compound, symmetry, system, theory, remark, result
CaAu2GaAl(100), P4/nmm, film 6.5 angstroms in thickness, rev-vdW-DF2, doubtful, N(E) within ~0.2 eV of EF 0.469 states/eV per atom
MgHfBi, P4/nmm, -, optB88-vdW, -, N(E) within ~0.2 eV of EF 0.325 states/eV per atom
TaPd2(001), I4/mmm, film 12.5 angstroms in thickness, HSE, -, N(E) within ~0.2 eV of EF 0.406 states/eV per atom
HfTiTaPd(110), P4mm, film 4.6 angstroms in thickness, HISS, -, N(E) within ~0.2 eV of EF 0.476 states/eV per atom
MgRu2Al3, P4/mmm, -, r²SCAN+D3(BJ)-ATM+SOC, -, N(E) within ~0.2 eV of EF 0.200 states/eV per atom
AgCu2GaS4(110), Pmn21, film 9.7 angstroms in thickness, HSE, -, N(E) within ~0.2 eV of EF 0.426 states/eV per atom
SrCd2, Imma, -, DFT-LDA, -, N(E) within ~0.2 eV of EF 0.700 states/eV per atom
RhAuCu2, P4/mmm, -, r²SCAN-L, -, N(E) within ~0.2 eV of EF 1.020 states/eV per atom; Fermi-surface average of vF 2.973 10⁵ m/s
LaScPd2Ga2, -, "(10-10)-cut slab, ~12 Å thick, outermost Ga replaced by Al", GGA-PBEsol, -, N(E) within ~0.2 eV of EF 0.773 states/eV per atom
La2Rh2Au, P4/mbm, "(100) surface, 11.1 Å film", r²SCAN+D3(BJ), -, N(E) within ~0.2 eV of EF 0.461 states/eV per atom
Ti3Se(010), Cmcm, film 9.4 angstroms in thickness, r²SCAN+D3(BJ)-ATM, -, N(E) within ~0.2 eV of EF 1.087 states/eV per atom
Ir2Sn3(010), C2/c, film 9.0 angstroms in thickness, GGA-PBEsol, -, N(E) within ~0.2 eV of EF 0.408 states/eV per atom